{"formula": "HfTaSi", "sg": "Pnma", "case": "on the lattice of HfMoSi", "xc": "GGA-PBEsol", "electronic density of states near the Fermi level (within about 0.4 eV) [states/eV per atom]": 0.492}
{"formula": "TiCs3F7", "sg": "P4/mbm, #127", "case": "(001) biaxial strain, ε = +1.2%", "xc": "GGA-PBE", "a-axis lattice constant [Å]": 8.768, "unit-cell parameter c [Å]": 6.296, "crystallographic density Dx [g/cm^3]": 3.977, "mean NN distance [Å]": 2.329, "d_min(Ti–first shell) [Å]": 1.891, "longest center-to-vertex distance in the Ti coordination polyhedron [Å]": 1.893, "expt.": "unstrained TiCs3F7 (K3SiF7 type, P4/mbm): a = 8.473, c = 6.313 Å"}
{"formula": "ZnTiBi2", "sg": "P3m1", "xc": "LDA", "remark": "doubtful: the k-points may have missed a band edge, or a crossing of bands", "theoretical bandgap [eV]": 0.25}
{"formula": "TiZr5N6", "sg": "C2/m, #12", "xc": "PW91", "remark": "doubtful: it includes the strain energy of another functional's geometry", "E_f [eV/atom]": -1.77}
{"formula": "M'-yttrium tantalate", "case": "+3% equibiaxial strain in (100), other strain components zero", "xc": "GGA-PBE", "electron effective mass m* [m_0]": 1.99}
{"formula": "C15 MgZn2", "sg": "Fd-3m", "case": "-1% biaxial strain in the (001) plane", "xc": "r²SCAN", "crystallographic density Dx [g/cm^3]": 5.434, "mean NN distance [Å]": 2.693, "d_min(Zn–first shell) [Å]": 2.545, "longest center-to-vertex distance in the Zn coordination polyhedron [Å]": 2.566, "strain along the (001) plane normal [%]": 0.591, "expt.": "unstrained MgZn2 (η', distorted Ni2In (B8_2) type, P21/m): density 4.34 g/cm³ (density from lattice constants, precipitate in Al-Zn-Mg alloy, electron diffraction)"}
{"formula": "Al3Y2B3N8", "sg": "Pm, #6", "xc": "GGA-PBEsol", "electron effective mass m* [m_0]": 1.09}
{"formula": "lithium indium oxide", "sg": "I4_1/amd, #141", "case": "(001) biaxial strain, ε = -1.5%", "xc": "r2SCAN+rVV10", "electron effective mass m* [m_0]": 0.30}
{"formula": "vanadium(V) oxide", "case": "sheet, uniaxial Δa/a0 = +1.5%, with a the shortest lattice vector", "xc": "HSE", "theoretical minimum vertical band gap [eV]": 3.956}
{"formula": "ordered Ge0.25Si0.75", "sg": "Cm, #8", "case": "+1% axial strain in the [100] direction", "xc": "LDA", "theoretical bandgap [eV]": 0.40}
{"formula": "aktashite (Hg3Cu6As4S12)", "case": "-3% axial strain in the [0001] direction", "xc": "GGA-PBEsol", "hole effective mass (harmonic mean over directions) [m_0]": 0.217, "strain energy [meV/atom]": 4.813, "σ (uniaxial, tension positive) [GPa]": -2.554}
{"formula": "Zr3InN4", "sg": "Pm-3m", "xc": "SevenNet-l3i5 (machine-learned potential)", "longitudinal sound velocity vl (polycrystalline) [km/s]": 7.089, "transverse acoustic velocity vT in polycrystalline form [km/s]": 3.628, "θD from elastic constants [K]": 520.5}